Computed values

According to RPBE//r2SCAN+rVV10, the reaction H2(g) + Cl* → H* + HCl(g) (exchange with a surface group; the molecule's H atom bonds to the surface group's Cl atom, and the rest of the molecule stays on the surface) at a surface In atom on otherwise adsorbate-free InN(11$\bar{2}$0) surface (neighbouring N atom carrying H, lateral cell area 1.40 nm²) (remark: not checked against measurements; the saddle covers only part of the step) has an activation barrier (from the adsorbed state) of 0.79 eV, a transition-state energy (relative to the separated reactants) of 0.84 eV and an overall barrier (largest rise from any state to a later one, desorption included) of 1.03 eV.
At the rev-vdW-DF2//r2SCAN+rVV10 level, the reaction GeCl3* + H* → GeCl2* + HCl(g) (elimination from an adsorbed fragment; the group's Cl leaves with the other site's H) at two bonded surface atoms (Si-GeCl3 and Si-H) on otherwise hydrogen-covered (110) surface of silicon (slab area 1.25 nm² per cell) (remark: not checked against measurements; the saddle may be that of another motion) shows an activation barrier of 2.18 eV and a reverse barrier (from the adsorbed products) of 0.27 eV.
At the rev-vdW-DF2//r2SCAN+rVV10 level, the ligand transfer F* + PCl3 → Cl* + PFCl2, which hands Cl to a top Ga atom (originally bonded to 3 F and 2 O) on (010) surface of fluorinated β-Ga$_{2}$O$_{3}$, 11.6 F atoms/nm² (1.37 nm^2 surface supercell) (remark: r2SCAN+rVV10 missed its lab check on barriers; the surface is metastable, as it has a lower form) shows an activation barrier (from the adsorbed state) of 0.52 eV, a transition-state energy (relative to the separated reactants) of -0.16 eV and a reverse barrier (from the adsorbed products) of 0.76 eV.
At the RPBE//r2SCAN+rVV10 level, the reaction O-H* + AlMe2Cl → O-AlMe2* + HCl (first ligand exchange) on α-cristobalite SiO$_{2}$(101) with a single-silanol density of 4.9 nm⁻² (slab area 1.63 nm² per cell) (remark: r2SCAN+rVV10 missed its lab check on barriers) shows an activation barrier (largest rise from a minimum to a saddle) of 0.78 eV, a transition-state energy (relative to the separated reactants) of 0.27 eV, a reverse barrier (from an intermediate) of 0.57 eV and an overall barrier (largest rise from any state to a later one, desorption included) of 0.78 eV.
At the r2SCAN+rVV10 level, the etch step (*Ge)(*GeH)2GeH + NF2(g) → (*Ge)(*GeH)2Ge• + NHF2(g) (NF2• taking H) on H/Ge(110) at a coverage of one H on every top-layer Ge atom (supercell cross-section 1.36 nm²) (remark: this method missed its lab check on barriers; semilocal DFT tends to lower or remove radicals' barriers) shows an activation barrier (from the adsorbed state) of 0.23 eV, a transition-state energy (relative to the separated reactants) of 0.09 eV, a reverse barrier (from the adsorbed products) of 0.42 eV and an overall barrier (largest rise from any state to a later one, desorption included) of 0.25 eV.
At the rev-vdW-DF2//r2SCAN+rVV10 level, the ligand transfer F* + SiCl(CH3)3 → Cl* + SiF(CH3)3, which hands Cl to a top Sc atom (originally bonded to 5 F) on ScF3(100) at its fivefold site (1.62 nm² cell) (remark: r2SCAN+rVV10 missed its lab check on barriers) shows an activation barrier (from the adsorbed state) of 0.81 eV, a transition-state energy (relative to the separated reactants) of -0.08 eV and a reverse barrier (from the adsorbed products) of 0.85 eV.
At the rev-vdW-DF2//r2SCAN+rVV10 level, the reaction O-H* + MoCl5 → O-MoCl4* + HCl (first ligand exchange) on hydroxylated monoclinic HfO$_{2}$($\bar{1}$11) with 2.3×10¹⁴ cm⁻² terminal and 2.3×10¹⁴ cm⁻² bridging OH groups (periodic surface cell, 1.31 nm²) (remark: r2SCAN+rVV10 missed its lab check on barriers; a higher saddle may lie on the way; a lower path may exist; other bonds change too) shows an activation barrier (from the adsorbed state) of 1.26 eV.
According to HSE06-D3(BJ)//r2SCAN+rVV10, the ligand transfer O* + GeF4 → O-GeF3* + F*, which hands F to a top Mg atom (originally bonded to 5 O) on unpassivated MgO(100) surface (1.41 nm^2 surface supercell) (remark: not checked against measurements; a lower path may exist; the saddle may be that of another motion) has an activation barrier (from the adsorbed state) of 2.20 eV, a transition-state energy (relative to the separated reactants) of -0.25 eV and a reverse barrier of 0.05 eV.